| Formula | Symmetry | Case | Theory | Remark | Result |
|---|---|---|---|---|---|
| BaMg4Ge3 | P4/mmm | neutral Ge vacancy (5-fold site), 32-atom cell, from the pure elements | optB86b-vdW | doubtful: it includes the strain energy of another functional's geometry | defect formation enthalpy ΔHf 1.92 eV |
| Cl3InMg | Pm-3m, #221 | neutral vacant Cl site (Va(Cl)), 40-atom supercell | r2SCAN | - | mean radial displacement of the defect's first coordination shell (positive outward) 0.100 angstrom; largest host-atom relaxation distance 0.244 angstrom |
| Ir3Ni | P-6m2, #187 | (11-20) facet, 8.1 Å thick layer | HSE06 | - | work function 4.76 eV |
| Ga2Se3TeZn | C2, #5 | - | HSE12 | - | effective mass of electrons 0.18 m_e |
| alpha-B2CU | - | neutral antisite C on the B sublattice (C(B)), 32-atom supercell | r2SCAN | - | density of states N(E) averaged over approximately EF ± 0.4 eV 0.973 states/eV per atom |
| Al3As5B2 | I-4m2, #119 | neutral vacant Al site (Va(Al)) (site 1 of 2), 50-atom cell, μi = μi(pure element) | AM05 | doubtful: it includes the strain energy of another functional's geometry | defect formation enthalpy ΔHf 2.03 eV |
| Bi2Pd2Sr | P-1, #2 | - | PBEsol | - | density of states N(E) averaged over approximately EF ± 0.4 eV 0.469 states/eV per atom |
| Mg2O4SnZn | Pm, #6 | neutral vacant O site (Va(O)) (next to 1 Mg, 2 Sn and 1 Zn), 32-atom supercell | r2SCAN+rVV10 | - | calculated largest energy gap near the Fermi level 0.926 eV; calculated occupied-unoccupied gap 0.926 eV |
| CoS2Te | R-3m, #166 | neutral antisite Co on the S sublattice (Co(S)), 28-atom cell, μi = μi(pure element) | r2SCAN | - | defect formation enthalpy ΔHf 2.35 eV |
| CdPb3S2Se2 | R-3m, #166 | (11-20) facet, 8.3 Å thick layer | SCAN+rVV10 | - | ionization potential (IP) 5.08 eV |
| Cd4SeTe4Zn | Cm, #8 | - | r2SCAN+D4 | - | effective mass of electrons 0.09 m_e |
| TiIrGe | Pnma | - | r2SCAN+D3(BJ) | doubtful: it includes the strain energy of another functional's geometry | enthalpy of formation -0.80 eV/atom |
| I6Na2Tc | R-3, #148 | Br replacing I (Br(I)), site fraction 1/24 | r2SCAN | - | density of states N(E) averaged over approximately EF ± 0.4 eV 0.827 states/eV per atom |
| GeSb2Se6Si | R3, #146 | - | HSE12 | - | calculated band-gap energy 0.98 eV |
| O9Te4 | R-3, #148 | Al replacing Te (Al(Te)) (6-fold site), site fraction 1/8 | SOGGA11 | - | total spin moment ms of the cell 1 μB; maximum local spin moment 0.164 μB |
| Bi2FeMgO6 | R3, #146 | Ca replacing Mg (Ca(Mg)), site fraction 1/4 | BEEF-vdW | doubtful: it includes the strain energy of another functional's geometry | ΔE_sub -0.26 eV |
| Co5NiRu | R3m, #160 | (11-20) facet, 3.8 Å thick layer | r2SCAN | - | magnetic moment 1.70 Bohr magnetons per atom |
| Mo5Nb2Ta | I4/mmm, #139 | (100) facet, 9.0 Å thick layer | r2SCAN | - | work function 4.47 eV |
| C5Hf6O | C2/m, #12 | (010) facet, 4.9 Å thick layer | PBEsol | - | surface energy γ 4.37 J/m² |
| Co2Sn3Y3 | P-1, #2 | Bi replacing Sn (Bi(Sn)) (3-fold site), site fraction 1/12 | r2SCAN+SOC | doubtful: it includes the strain energy of another functional's geometry | ΔE_sub 0.68 eV |
| Ba2H3I | P-3m1, #164 | (11-20) facet, 4.4 Å thick layer | LDA | - | calculated band-gap energy 3.27 eV |
| CaO6SrTi2 | I-42m, #121 | (100) facet, 10.8 Å thick layer | TPSS | - | CBM depth below vacuum 3.56 eV |
| LaFe2Si | R-3m | (11-20) surface, 6.1 Å film | HSE06 | - | magnetic moment 1.32 Bohr magnetons per atom |
| Pb3Ga3Ge2SbO14 | P321 | neutral Sb-on-Ga antisite, 46-atom cell | HSE06 | - | mean radial displacement of the defect's first coordination shell (positive outward) 0.026 angstrom; largest host-atom relaxation distance 1.314 angstrom |
| Mo3W | P2/m, #10 | - | PBEsol | - | density of states N(E) averaged over approximately EF ± 0.4 eV 0.624 states/eV per atom |
| Cu2Sb-type MnAlGe | P4/nmm | Sb substituting for Ge, 1 in 8 | PBEsol+DMFT | - | max. long-lived d moment (PM state) 2.190 μB; max. d-shell μ_inst 2.739 μB |
| 1T-S2V | P-3m1, #164 | C replacing S (C(S)), site fraction 1/18 | HSE06+D3(BJ) | doubtful: it includes the strain energy of another functional's geometry | ΔE_sub 4.16 eV |
| TaPdZn2 | P4/mmm | (110) surface, 4.1 Å film | HSE06 | doubtful: the k-mesh, or the interpolation on it, may be too coarse | density of states N(E) averaged over approximately EF ± 0.2 eV 0.468 states/eV per atom |
| In7GaP4As4 | Pmm2 | - | rMS-RPBEl | - | calculated largest energy gap near the Fermi level 0.397 eV; calculated occupied-unoccupied gap 0.397 eV |
| Ag3Al4Zn4 | P-1, #2 | (100) facet, 9.4 Å thick layer | PBEsol | - | density of states N(E) averaged over approximately EF ± 0.2 eV 0.334 states/eV per atom |
| KNbO3 | Amm2, #38 | Sr replacing K (Sr(K)), site fraction 1/6 | r2SCAN+SOC | - | ΔE_sub -2.33 eV |
| Co2LaY | Amm2, #38 | (010) facet, 4.0 Å thick layer | PET-OMat-S (machine-learned potential) | - | surface energy γ 0.92 J/m² |